First-principles data

Within DFT-r2SCAN, Cs2Rb2BaSrTh2O8 (No. 3) is found to have a shear modulus of 29 GPa and a Young's modulus of 76 GPa.

AlHf2SbN2 (No. 194) was studied in DFT-r2SCAN, where its bulk modulus equals 184 GPa.

Within derived from HSE06, and from the study of a defect (r2SCAN, against HSE06's band edges), the point defect H(i) in calcite (calcium carbonate) is found to have a formation energy of H⁺ at hydrogen's donor level of 1.92 eV.

The (2-1-12) facet of Hf3AsN3 (No. 162) was studied in DFT-r2SCAN, where its surface energy equals 1.13 J/m2.

Bi2Zr5O13 (No. 14) was studied in DFT-r2SCAN, where its formation energy equals -3.09 eV/atom.

Within r2SCAN+rVV10, BaCuSi (P213) is found to have a formation energy of -0.36 eV/atom.

Within DFT-PBEsol, Sr2HfGeO6 (I41/amd) is found to have a formation energy of -2.87 eV/atom.

C15 LuRh2 (Fd-3m) was studied in DFT-r2SCAN, where its density equals 12.41 g/cm³, its energy above competing phases equals -55 meV/atom, its cohesive energy equals 5.86 eV/atom and its states at Fermi level equals 0.51 per eV per atom.

The (11-2) facet of SrLa3Cr2Ru2O12 (No. 1) was studied in DFT-r2SCAN, where its surface energy equals 1.46 J/m2.

Within DFT-r2SCAN, La6CrO12 (No. 148) is found to have a formation energy of -3.24 eV/atom.

Y8AuSc7O16(O2)8 (No. 8) was studied in DFT-r2SCAN, where its formation energy equals -2.93 eV/atom.

VB2O4 (No. 15) was studied in HSE06 (on a learned potential's structures, which DFT didn't relax again where its forces were small, with any size correction from that potential's own relaxations, and in HSE06's lattice), where its migration barrier for interstitial Cu along the easiest path, by HSE06 equals 0.14 eV.

KLiBa2Ge4Te (No. 111) was studied in r2SCAN+rVV10, where its density equals 4.13 g/cm³, its energy above competing phases equals 208 meV/atom and its cohesive energy equals 3.50 eV/atom.

Within DFT-r2SCAN, La3Mg3HfTaO12 (No. 206) is found to have a volume of 13.6 Å³/atom.

SnS2 (stannic sulfide) (No. 166) was studied in the study of doping limits (r2SCAN+rVV10, against HSE06's band edges), where its p-type doping limit above the valence-band top equals 1.22 eV.

Within DFT-r2SCAN, Fe2Pd5Pt2 (Cm) is found to have a volume of 14.6 Å³/atom.

BeMoO4 (beryllium molybdate) (No. 82) was studied in r2SCANh, where its volume equals 19.0 Å³/atom.

Within DFT-r2SCAN, WC-type technetium monocarbide is found to have a volume of 9.8 Å³/atom.

Ni5AlP (No. 123) was studied in DFT-r2SCAN, where its shear modulus equals 99 GPa and its Young's modulus equals 254 GPa.

Within DFT-HSE06, ThMo6Se6S2 (No. 148) is found to have a calculated least direct gap of 1.52 eV.

A neutral Se vacancy in Sc2BiSe (R-3m) was studied in DFT-r2SCAN, where its change of the net moment by a vacancy equals 0.00 μB.

N-diniobium pentoxide (No. 12) was studied in DFT-HSE06, where its calculated least direct gap equals 3.61 eV, its calculated band gap with spin-orbit coupling equals 3.19 eV, its density equals 4.51 g/cm³ and its energy above competing phases equals -76 meV/atom. In the lab, Nb2O5 (orthorhombic, Pbam) shows a band gap of 3.5 eV. In the lab, Nb2O5 (phase not stated) shows a band gap of 3.4 eV (approximate) and a density of 4.6 g/cm³ (given as specific gravity).

Within DFT-r2SCAN, Mg7Nb18O36 (No. 6) is found to have a volume of 11.6 Å³/atom.

Mg3Mn2Te5 (No. 44) was studied in DFT-r2SCAN, where its bulk modulus equals 39 GPa.